Calculated properties

Mn in place of Al at the RuAl(110) / TaN(0001) (WC-type, Ta-terminated) coincidence interface (1.51 nm² of interface per solute atom, surface cell ratio 6:10, relative rotation 24.7°, residual TaN strain 1.6% / -0.5%) was studied in r²SCAN (remark: not checked against measurements; an idealized interface, with no sites tried inside the TaN), where its segregation energy from a substitutional site in bulk RuAl (negative if bound) (most stable site) equals -0.08 eV.

Within r²SCAN, Al on the Ru site at the coincidence interface between RuAl(110) and Ti-terminated TiN(111) (on the most compressed Ru site, 1 antisite/1.64 nm², 13:21 surface cells, twisted by 11.3°, TiN strained by 1.7% and -1.2% in plane) (remark: not checked against measurements; an idealized interface, with no sites tried inside the TiN) is found to have a segregation energy from a substitutional site in bulk RuAl (negative if bound) of 0.40 eV.

P-for-Al substitution at the Σ5 (210)[001] symmetric tilt grain boundary in RuAl of CsCl type (area per solute atom of 1.19 nm²) was studied in PBEsol (remark: not checked against measurements), where its segregation energy from a substitutional site in bulk RuAl (negative if bound) (most stable site) equals -0.75 eV.